CdAgRhSi (#216) | DFT-HSE06 | calculated VBM–CBM gap 0.0 eV